First-principles data

1. MnNiIr<sub>2</sub> (space group P4/mmm): r2SCAN meta-GGA average volume per atom 12.9 A^3/atom
2. K<sub>2</sub>Ti<sub>3</sub>O<sub>7</sub> (space group P2<sub>1</sub>/m): r2SCAN+rVV10 B<sub>0</sub> 103 GPa
3. BiCuF<sub>6</sub> (space group R-3m): r2SCAN meta-GGA formation energy per atom -2.04 eV per atom
4. TiNb2Zn (space group P42/mmc): r2SCAN meta-GGA formation energy per atom -0.06 eV per atom